With r2SCAN, we obtain for an O atom (of a hydroxyl; neighbours Zn at 2.16 Å (which has 5 O), In at 2.20 Å (6 O), In at 2.26 Å (6 O); H at 0.977 Å; 0.98 Å from the defect) at interstitial H (charge +1; as a hydroxyl; nearest metals Zn at 2.5 Å, Zn at 2.5 Å, In at 2.6 Å, Zn at 2.7 Å and In at 2.7 Å) in amorphous In-Ga-Zn oxide (In:Ga:Zn = 1:1:4) (remark: such values missed their lab check; a learned potential made the glass; includes a lasting rearrangement of the glass) a quadrupole coupling C_Q of ¹⁷O of -5.63 MHz and a field-gradient asymmetry η of 0.55.
Calculations on an O atom (bonded to 1 Ga and 3 Zn at 1.88 to 2.04 Å) in low-density a-InGaZnO$_4$ (ρ = 5.53 g/cm³) (defect-free, quenched sample 8) with r2SCAN (remark: such values missed their lab check; a learned potential made the glass) yield a quadrupole coupling C_Q of ¹⁷O of -2.00 MHz and a field-gradient asymmetry η of 0.30.